DFT results

crystal & space group & functional & bulk elastic modulus [GPa] \\
\hline
Mg1 Pt6 Ti1 & P4/mmm, tetragonal & SevenNet-0 (machine-learned potential) & 185 \\
O8 Pb1 Sn5 & P$\bar{1}$, triclinic & rVV10 & 37 \\
Ge3 Pd3 Ta1 Ti2 & Amm2, orthorhombic & PET-OMAD-S (machine-learned potential) & 168 \\
I3 Li2 Tl1 & P$\bar{4}$m2, tetragonal & LDA & 21 \\
Ba1 C3 Cd2 N6 & C2/m, monoclinic & PET-OMAD-S (machine-learned potential) & 75 \\
S1 Sc6 Se5 & P$\bar{6}$2m, hexagonal & SevenNet-l3i5 (machine-learned potential) & 82 \\
Hg1 Pb3 Se3 Te1 & R3m, rhombohedral & GFN1-xTB (tight binding) & 33 \\
Mo2 Ta2 V1 & R$\bar{3}$m, rhombohedral & PET-MAD-S 1.6 (machine-learned potential) & 170 \\
Ag2 La1 Mg2 & I4/mmm, tetragonal & PET-OMat-S (machine-learned potential) & 52 \\
C6 Hf1 Nb1 Si4 & Cm, monoclinic & PET-MAD-S 1.6 (machine-learned potential) & 188 \\
Au1 Cu1 Pd2 & P4/mmm, tetragonal & GGA-PBEsol & 187 \\
Ca2Bi3 & Immm & GGA-PBEsol & 42 \\
Cs1 Hg1 Na1 S2 & I$\bar{4}$m2, tetragonal & WC & 24 \\
Hf2 Pt9 Ti1 & P$\bar{3}$m1, trigonal & MACE-MPA-0 (machine-learned potential) & 250 \\
Pd1 Zn1 Zr4 & Cmmm, orthorhombic & SevenNet-l3i5 (machine-learned potential) & 103 \\
Ti3Mo2WGe2Si & Amm2 & HSE06 & 197 \\
MoNiGe & P-6m2 & HSE06 & 229 \\
K2 Pb1 S3 Se1 Th1 & Pm, monoclinic & PET-OMat-S (machine-learned potential) & 34 \\
ordered Zr$_{0.5}$Ti$_{0.5}$Te$_{2}$Br$_{2}$ & C2, monoclinic & MACE-MPA-0+D3(BJ) (machine-learned potential) & 23 \\
Hg2 Mg1 S1 Se1 Te1 & P2$_{1}$, monoclinic & PET-MAD-S 1.6 (machine-learned potential) & 46 \\
Cl1 Hf1 S2 Tl1 & P2$_{1}$/m, monoclinic & GGA-PBEsol & 29 \\
Al1 Cu3 S4 & I$\bar{4}$2m, tetragonal & GGA-PBEsol & 93 \\
Mg2 Pd3 Sc1 & P4/mmm, tetragonal & HSE06 & 101 \\
C1 N3 Ta4 & Cmm2, orthorhombic & GGA-PBEsol & 347 \\